Calculated properties

formula  symmetry  system  functional  remark  result
cubic BaSrTi2O6  Fm-3m, No. 225  -2% uniaxial strain along [001]  PBE  -  energy relative to the unstrained cell 4.289 meV/atom; uniaxial stress, positive in tension -5.369 GPa
cubic perovskite CsPbCl3  -  +0.8% biaxial strain in the (111) plane  PBEsol  -  energy relative to the unstrained cell 0.266 meV/atom; mean in-plane stress, positive in tension 0.183 GPa
trigonal GaAlNP  P3m1, No. 156  +2% biaxial strain in the (0001) plane  PBE  -  energy relative to the unstrained cell 8.225 meV/atom; mean in-plane stress, positive in tension 4.166 GPa
MnTiO3-I  -  -4.5% biaxial strain in the (0001) plane, other dimensions held  rigid-ion Morse (force field)  -  energy relative to the unstrained cell 64.74 meV/atom; mean in-plane stress, positive in tension -22.66 GPa
AlInGa4P4As2  Cm  +2% biaxial strain in the (100) plane  GFN1-xTB (tight binding)  -  energy relative to the unstrained cell 7.756 meV/atom; mean in-plane stress, positive in tension 2.633 GPa
Pb3ZrTi2O9  Pmm2  +1.6% biaxial strain in the (001) plane  PBE  -  energy relative to the unstrained cell 2.134 meV/atom; mean in-plane stress, positive in tension 1.453 GPa
orthorhombic PdNiGe2  Pmn21, No. 31  -2.4% biaxial strain in the (010) plane  MACE-MPA-0 (machine-learned potential)  -  energy relative to the unstrained cell 7.707 meV/atom; mean in-plane stress, positive in tension -3.472 GPa
As  -  two-dimensional crystal, +2% biaxial strain in its plane  PBE+D3  doubtful  energy relative to the unstrained cell 6.682 meV/atom
rhombohedral InGaO3  R-3, No. 148  +1.6% biaxial strain in the (0001) plane, other dimensions held  MACE-MPA-0 (machine-learned potential)  -  energy relative to the unstrained cell 7.577 meV/atom; mean in-plane stress, positive in tension 6.339 GPa
Si3Ge2Sn  Imm2  -2.4% uniaxial strain along [100]  LDA  -  energy relative to the unstrained cell 5.847 meV/atom; uniaxial stress, positive in tension -3.538 GPa
8H-SiC  P63mc  +3% biaxial strain in the (10-10) plane, other dimensions held  PET-OMat-S (machine-learned potential)  -  energy relative to the unstrained cell 30.07 meV/atom; mean in-plane stress, positive in tension 14.34 GPa
Fe3Co3S8  R-3m  +1.5% biaxial strain in the (0001) plane  SevenNet-0 (machine-learned potential)  -  energy relative to the unstrained cell 2.666 meV/atom; mean in-plane stress, positive in tension 1.937 GPa
hexagonal InGaSSe  P-6m2, No. 187  -2% uniaxial strain along [1-100]  PBE+D3(BJ)  -  energy relative to the unstrained cell 2.385 meV/atom; uniaxial stress, positive in tension -1.472 GPa
monoclinic AgAsO3  C2/c, No. 15  +3.6% shear strain between [100] and [010]  PBE  -  energy relative to the unstrained cell 0.453 meV/atom; shear stress 0.263 GPa
rhombohedral CuAlTi2O6  R3, No. 146  -1% uniaxial strain along [1-100]  r²SCAN  -  energy relative to the unstrained cell 0.766 meV/atom; uniaxial stress, positive in tension -2.514 GPa
orthorhombic Ga4PAs2Sb  Amm2, No. 38  -2% uniaxial strain along [010]  PBE  -  energy relative to the unstrained cell 3.294 meV/atom; uniaxial stress, positive in tension -2.082 GPa